DFT results

Crystal	System	Theory	Remark	Vertical level above valence band of amorphous La2O3 (charge -1 to -2) [eV]	Relaxation energy after the vertical transition (charge -1 to -2) [eV]	Mass-weighted displacement ΔQ between the charge states (-1/-2) [amu^½ Å]
oxygen interstitial close to the amorphous La2O3/amorphous SiO2 interface	on the a-La2O3 side, 1.8 Å from interface 1, bonds to La: 4 at charge +2, 4 at charge -2	HSE	one site in one model; a metastable level; includes a wider rearrangement of the stack; the defect moves or rebonds away from this site; not converged with the cell's size; this method missed its lab check; includes rebonding	2.95	1.83	5.6